Simulation summary

rock-salt NbC (Fm-3m), no spin / DFT-r2SCAN / ΔEf: -0.64 eV/atom; vs experiment: NbC (Fm-3m): formation enthalpy = -138.9 kJ/mol (298 K)
hexagonal intermetallic HgCd3 (No. 194) / r²SCAN+rVV10 / ΔEf: 0.00 eV/atom; vs experiment: HgCd3 (phase not stated): formation enthalpy = -6.52 kJ/mol
orthorhombic SrBaSiS4 (No. 62) / DFT-r2SCAN / ΔEf: -1.84 eV/atom
tetragonal yttrium palladium selenide (YPd5Se) (No. 123) / DFT-r2SCAN / ΔEf: -0.62 eV/atom
orthorhombic yttrium iron cobalt boride (YFe2Co2B) (No. 65) / DFT-r2SCAN / ΔEf: -0.19 eV/atom
monoclinic barium copper cadmium sulfide (Ba2Cu2Cd2S5) (No. 12) / r²SCAN+rVV10 / ΔEf: -1.26 eV/atom
tetragonal Cu2AgAsTe4 (No. 82) / r²SCAN+rVV10 / ΔEf: 0.00 eV/atom
monoclinic calcium silver vanadium oxide (Ca7AgV8O16) (No. 5) / DFT-r2SCAN / ΔEf: -2.58 eV/atom
trigonal indium tin sulfide (InSnS3) (No. 162) / r²SCAN+rVV10 / ΔEf: -0.49 eV/atom
Y2GaCrO6 (P21/c) / DFT-r2SCAN / ΔEf: -3.10 eV/atom
Zn7Be8IrS16 (P1) / r²SCANh / ΔEf: -0.97 eV/atom
orthorhombic vanadium aluminum boride (VAlB) (No. 63) / DFT-r2SCAN / ΔEf: -0.58 eV/atom